DFT results

1. diamond cubic Si, O in an interstitial position next to H in an interstitial position (O_i–H_i), charge +1, Cs symmetry, local vibrational mode: the highest of 4, an asymmetric Si-H-Si stretch: r²SCAN (remark: rough, as the stretch pulls hard on its neighbours) isotope shift of the harmonic wavenumber (D in place of the defect's H) -559.3 cm-1, harmonic H/D wavenumber ratio (D in place of the defect's H) 1.403
2. m-HfO2, Hf-site Lu next to O-site C (LuHf–CO), charge +2, at a 3-fold site of O, C1 symmetry, local vibrational mode: the 2nd highest of 2, mainly a stretch of O-C: r²SCAN (remark: its lab check passed, but had no case like this) isotope shift of the harmonic wavenumber (¹³C in place of ¹²C at the defect's C) -20.7 cm-1, isotope shift of the harmonic wavenumber (¹⁸O in place of ¹⁶O at an O 1.43 Å from the defect's C) -13.8 cm-1